Computed values

compound; functional; remark; result
(SnO₂)₀.₈₃₇(In₂O₃)₀.₁₃₄(Ga₂O₃)₀.₀₂₉ glass; r²SCAN+rVV10; a learned potential made the glass; "electronic dielectric constant 4.30; static dielectric constant 14.1"
Ge₃₅Te₁₅S₅₀ glass; r²SCAN+rVV10; a learned potential made the glass; "harmonic heat capacity (100 K) 0.235 J/(g K); harmonic heat capacity (150 K) 0.298 J/(g K); harmonic heat capacity (200 K) 0.336 J/(g K); harmonic heat capacity (250 K) 0.358 J/(g K); harmonic heat capacity (300 K) 0.373 J/(g K); harmonic heat capacity (400 K) 0.388 J/(g K)"
amorphous Si81N19 at 2.289 g/cm³; r²SCAN with HSE06's shift; "a learned potential made the glass; this method failed a lab check: refractive index"; refractive index at 633 nm 3.817
70.1SiO₂·20.1Al₂O₃·9.7P₂O₅ glass; r²SCAN+rVV10; a learned potential made the glass; "harmonic heat capacity (500 K) 0.975 J/(g K); harmonic heat capacity (600 K) 1.04 J/(g K)"
83SiO₂·10MgO·7SrO glass; r2SCAN; a learned potential made the glass; static dielectric constant 5.270
Ge₃₉Se₅₃S₈ glass; r²SCAN+rVV10; a learned potential made the glass; "electronic dielectric constant 7.52; static dielectric constant 14.0"
76.5SiO₂·16Y₂O₃·7.4B₂O₃ glass; r2SCAN; a learned potential made the glass; static dielectric constant 7.151
46Ta₂O₅·30.7GeO₂·13.1SiO₂·10.2WO₃ glass; r2SCAN; a learned potential made the glass; static dielectric constant 13.684